Computed values

crystal; space group; observed; theory; result
Sc2IrAuGa4; Amm2; -; DFT (r2SCAN); "mean Sc Bader volume 11.5 Å³; mean Ir Bader volume 24.5 Å³; mean Au Bader volume 24.2 Å³; mean Ga Bader volume 16.2 Å³"
Rh3IrZn4; P4/mmm; -; DFT (r2SCAN); "imaginary dielectric function ε2 (interband only) at 0.5 eV 30; imaginary dielectric function ε2 (interband only) at 0.75 eV 17; imaginary dielectric function ε2 (interband only) at 1 eV 11; imaginary dielectric function ε2 (interband only) at 1.25 eV 7.8; imaginary dielectric function ε2 (interband only) at 1.5 eV 6.8; imaginary dielectric function ε2 (interband only) at 2 eV 8.4"
Ba6PdAgAu2; R3; -; DFT (r2SCAN); "average net Bader charge per Ba atom 1.03 e; average net Bader charge per Pd atom -1.70 e; average net Bader charge per Ag atom -1.35 e; average net Bader charge per Au atom -1.56 e"
YZr₈; I4/mmm; -; DFT (r2SCAN); "imaginary dielectric function ε2 (interband only) at 0.5 eV 61; imaginary dielectric function ε2 (interband only) at 0.75 eV 39; imaginary dielectric function ε2 (interband only) at 1 eV 33; imaginary dielectric function ε2 (interband only) at 1.25 eV 30; imaginary dielectric function ε2 (interband only) at 1.5 eV 24; imaginary dielectric function ε2 (interband only) at 2 eV 17"
ScNiIrSi2; I-4m2; -; hybrid DFT (HSE06); maximum absolute local magnetic moment on Ni (atomic-sphere integration) 0.54 μB
PtGa₂I₄Cl₄; C2/m; -; r2SCAN+rVV10; "unsigned quadrupole coupling constant (QCC) of I 1045 MHz; max. NQR freq. (I) 304 MHz"
SbAsS₃; Pnma; -; r2SCAN+rVV10; "unsigned quadrupole coupling constant (QCC) of As 103 MHz; max. NQR freq. (As) 51.6 MHz"
YbCu₂; Imma; -; DFT (r2SCAN); "average net Bader charge per Yb atom 1.34 e; average net Bader charge per Cu atom -0.67 e"
Pb₂BrF₃; C2/m; -; r2SCAN + SOC; r2SCAN band gap with spin-orbit coupling 3.72 eV
ScZrB₂₄; R3̄m; -; DFT (r2SCAN); (ρλ)_max (worst transport axis) 20.9 ×10⁻¹⁶ Ω m²
CsAg₂Br₂Cl; Cmcm; -; r2SCAN+rVV10; "unsigned quadrupole coupling constant (QCC) of Cl 8.74 MHz; max. NQR freq. (Cl) 4.52 MHz"
Cu₂RhSe₂S; C2/m; -; DFT (r2SCAN); "Cu 3d electron count per atom (filled states) 9.7; band center ε_3d − EF of occupied Cu states -2.79 eV; Rh 4d electron count per atom (filled states) 8.0; band center ε_4d − EF of occupied Rh states -2.91 eV; Se 4p electron count per atom (filled states) 4.5; band center ε_4p − EF of occupied Se states -3.86 eV"
ScZr₄In₅; P4/mmm; -; DFT (r2SCAN); B0 94 GPa
Y₂RuGa₈; P4/mmm; -; DFT (r2SCAN); formation energy -0.53 eV per atom
ZnInF₄; P1; -; DFT (r2SCAN); "conduction-band density-of-states effective mass 1.3 m0; conduction band effective density of states Nc at room temperature 3.7e+19 per cm³; E_CB2 − E_CB1 2.43 eV; hole effective mass 3.8 m0; density of states effective mass of holes 6.2 m0; effective density of states in the valence band at room temperature 3.8e+20 per cm³"
MgBi2; C2/m; -; r2SCAN+rVV10; total DOS at the Fermi energy calculated with SOC 0.46 per eV per atom
Sr₃V₂H₂O₅; Immm; -; r2SCAN shifted to the HSE06 gap; "n∞ 2.09; electronic contribution to the dielectric constant 4.36; real refractive index (589 nm) 2.16; birefringence Δn at long wavelengths 0.083; Δn at 589 nm 0.092; photon energy at which the direct absorption coefficient reaches 1 μm⁻¹ 3.23 eV"
K2Mg2SeS2; C2/m; -; hybrid DFT (HSE06); calculated band gap 2.73 eV
K₂TiSi₆O₁₅; Cc; K2TiSi6O15 (davanite, P-1): density = 2.76 g/cm³ (measured specific gravity); DFT (r2SCAN); "E_hull 0.0 meV per atom; energy of cohesion 6.20 eV per atom; mass density 2.68 g/cm^3"
Sr₂YRh₄Sb₃; P4̄m2; -; DFT (r2SCAN); B0 98 GPa
Ca3Cu2; Cmc21; -; r2SCAN+rVV10; "imaginary dielectric function ε2 (interband only) at 0.5 eV 107; imaginary dielectric function ε2 (interband only) at 0.75 eV 51; imaginary dielectric function ε2 (interband only) at 1 eV 26; imaginary dielectric function ε2 (interband only) at 1.25 eV 17; imaginary dielectric function ε2 (interband only) at 1.5 eV 12; imaginary dielectric function ε2 (interband only) at 2 eV 6.0"
Na₄Ce₃PaSe₈; R3̄m; -; r2SCAN+rVV10; "nearest-neighbour Pa–Se distance 2.92 angstrom; nearest-neighbour Ce–Se distance 2.98 angstrom; nearest-neighbour Na–Se distance 3.02 angstrom"
EuB₂S₄; P2₁/c; -; hybrid DFT (HSE06); calculated direct gap Eg^dir 2.97 eV
CsTe₂O₆; R3̄m; -; DFT (r2SCAN); B0 116 GPa